First-principles data

formula & case & theory & remark & result \\
\hline
CH$_{3}$NCH$_{2}$/MoSi$_{2}$(110) (tetragonal phase, Mo/Si-terminated) & - & rev-vdW-DF2 & - & adsorption zero-point energy difference, adsorbed minus free state 0.04 eV; q$_{ads}$ (Bader) -1.36 e; ΔΦ$_{ads}$ at an area of 1.25 nm² per adsorbate -0.45 eV; maximum harmonic vibrational wavenumber of the adsorbate 2994 cm^-1 \\
H2 adsorbed on Al/Rh-terminated RhAl(110) & - & rev-vdW-DF2 & - & adsorption zero-point energy difference, adsorbed minus free state 0.09 eV; q$_{ads}$ (Bader) -0.04 e; ΔΦ$_{ads}$ at an area of 1.01 nm² per adsorbate -0.22 eV; maximum harmonic vibrational wavenumber of the adsorbate 2250 cm^-1 \\
Al(CH3)2Cl adsorbed on Mo(321) & - & rev-vdW-DF2 & some starts fell apart, so it may be short-lived & adsorption zero-point energy difference, adsorbed minus free state -0.02 eV; q$_{ads}$ (Bader) -0.35 e; ΔΦ$_{ads}$ at an area of 1.11 nm² per adsorbate -0.21 eV; maximum harmonic vibrational wavenumber of the adsorbate 3002 cm^-1 \\
NiCp(NO) adsorbed on Ni/Si-terminated NiSi(010) (axes b < a < c) & - & rev-vdW-DF2 & - & adsorption zero-point energy difference, adsorbed minus free state -0.03 eV; q$_{ads}$ (Bader) -1.59 e; ΔΦ$_{ads}$ at an area of 1.16 nm² per adsorbate -0.63 eV; maximum harmonic vibrational wavenumber of the adsorbate 3157 cm^-1 \\
CH$_{3}$CHCH$_{2}$ adsorbed on the Co(0001) surface & - & rev-vdW-DF2 & - & adsorption zero-point energy difference, adsorbed minus free state -0.01 eV; q$_{ads}$ (Bader) -0.31 e; ΔΦ$_{ads}$ at an area of 0.85 nm² per adsorbate -0.78 eV; maximum harmonic vibrational wavenumber of the adsorbate 2998 cm^-1 \\
CH3C(CH2)CH3 adsorbed on Al-terminated RuAl(100) & - & rev-vdW-DF2 & - & adsorption zero-point energy difference, adsorbed minus free state -0.03 eV; q$_{ads}$ (Bader) -1.47 e; ΔΦ$_{ads}$ at an area of 1.07 nm² per adsorbate 0.54 eV; maximum harmonic vibrational wavenumber of the adsorbate 2943 cm^-1 \\
Ru(acetylacetonate)3 adsorbate on the Ru(0001) slab & acac: acetylacetonate & rev-vdW-DF2 & an adsorbed state has a lower form, perhaps behind a barrier & adsorption zero-point energy difference, adsorbed minus free state -0.1 eV; q$_{ads}$ (Bader) -1.10 e; ΔΦ$_{ads}$ at an area of 1.59 nm² per adsorbate -1.43 eV; maximum harmonic vibrational wavenumber of the adsorbate 3111 cm^-1 \\
SiI(CH3)3 adsorbed on Cu(111) & - & rev-vdW-DF2 & - & adsorption zero-point energy difference, adsorbed minus free state 0 eV; q$_{ads}$ (Bader) 0.09 e; ΔΦ$_{ads}$ at an area of 0.9 nm² per adsorbate -1.30 eV; maximum harmonic vibrational wavenumber of the adsorbate 3034 cm^-1 \\
TaF$_{5}$(ads) on Al$_{3}$Ta(110) with Al termination & - & rev-vdW-DF2 & - & adsorption zero-point energy difference, adsorbed minus free state 0.02 eV; q$_{ads}$ (Bader) -2.31 e; ΔΦ$_{ads}$ at an area of 1.4 nm² per adsorbate 0.30 eV; maximum harmonic vibrational wavenumber of the adsorbate 581 cm^-1 \\
C$_{2}$H$_{6}$ on Si-terminated TiSi(210) (b < c < a setting) & - & rev-vdW-DF2 & - & adsorption zero-point energy difference, adsorbed minus free state 0.02 eV; q$_{ads}$ (Bader) -0.05 e; ΔΦ$_{ads}$ at an area of 0.97 nm² per adsorbate -0.41 eV; maximum harmonic vibrational wavenumber of the adsorbate 3014 cm^-1 \\
Al(N(CH3)2)2I adsorbed on Al-terminated γ-TiAl(110) & - & rev-vdW-DF2 & - & adsorption zero-point energy difference, adsorbed minus free state 0.05 eV; q$_{ads}$ (Bader) -1.10 e; ΔΦ$_{ads}$ at an area of 1.37 nm² per adsorbate -0.22 eV; maximum harmonic vibrational wavenumber of the adsorbate 3016 cm^-1 \\
BH$_{3}$ adsorbed on the Rh(211) surface & - & rev-vdW-DF2 & - & adsorption zero-point energy difference, adsorbed minus free state 0.01 eV; q$_{ads}$ (Bader) -0.10 e; ΔΦ$_{ads}$ at an area of 1.07 nm² per adsorbate -0.02 eV; maximum harmonic vibrational wavenumber of the adsorbate 1841 cm^-1 \\